First-principles data

PtRu11O48 (C2) by r2SCAN+rVV10 -> formation enthalpy -0.6 eV atom⁻¹
(0001) ZrTa2C2 surface (R-3m) by r²SCAN -> work function φ 5.0 eV
Fe2Co3Al (P-3m1), double counting: fixed, kelvin: 600 by r2SCAN+DMFT at 600 K with a fixed double counting, paramagnetic -> DMFT-calculated electronic gap of the paramagnet 0.0 eV, max. long-lived local moment m_z (DMFT, PM phase) 2.49 μ_B, maximum DMFT instantaneous local moment √⟨m_z²⟩ 2.73 μ_B
rutile HfO2 by r²SCAN -> bulk modulus K 227 GPa [observed: HfO2 (PbCl2 type, Pnma): bulk modulus = 340 GPa]
Ti24Ge8C16O (P-6m2), NM calculation by r²SCAN -> density ρ 5.41 g/cm³, cohesive energy per atom 6.43 eV atom⁻¹, total density of states (TDOS) at E_F 0.353 per eV per atom
K2Zn2O3 (P21/c) by derived from HSE06, and from the study of self-trapping (r2SCAN, with the carrier's self-interaction removed), with any spin-orbit correction -> calculated separation of the self-trapped hole level from the CBM (any SOC correction included in the gap) 2.34 eV
double perovskite Ca2MgIrO6 by r²SCAN -> calculated E_g (direct) 0.47 eV
SmCuAl (P-62m) by r²SCAN (remark: 4f moments left out) -> net magnetization 0.0 Bohr magnetons per atom
double perovskite Ba2MnWO6 by HSE -> formation enthalpy -2.6 eV atom⁻¹
Bi2Ga4S9 (P21/m) by r2SCAN+rVV10 -> formation enthalpy -0.6 eV atom⁻¹
AgGaSeS (Cc), (010) surface, atoms: as cut by r2SCAN+rVV10 -> VBM depth below vacuum (semi-local functional) 5.35 eV, semilocal EA 4.14 eV
Zr4Ni3Ir (Pmm2) by DFT-LDA -> calculated energy gap 0.0 eV
Ta8Nb3W2 (P-1), (103) surface by r²SCAN -> specific surface energy 2.6 J m⁻²
Cu2HgSnSe2S2 (C2) by HSE -> net magnetization 0.0 Bohr magnetons per atom
LiSr2NiN2 (P42/mnm) by r²SCAN (remark: the magnetic order is undecided) -> net magnetization 0.0 Bohr magnetons per atom
ScTi2N3 (P-3m1) by r2SCAN, for its lowest face -> surface energy 1.46 J m⁻², electron work function 2.48 eV